compound, theory, remark, result
I4/mcm Ir3Si(001) on Pa-3 SrN2O6(100), r2SCAN+rVV10, this method failed a lab check: work of separation, work of separation (WoS) 1.09 J m-2
TiGe2 on InGaP2(110), DFT-r2SCAN, -, specific interfacial energy 0.54 J m-2
amorphous SiO2/largely crystalline HfO2 with a layer of Ti-Mo oxide containing 75% Ti and 25% Mo, r2SCAN with HSE06's opening, a learned potential made the glass, theoretical band gap of the slab 3.521 eV
AgTa on amorphous HfO2, DFT-r2SCAN, a learned potential made the glass; this method failed a lab check: effective work function on HfO₂, effective workfunction Φ_eff 3.840 eV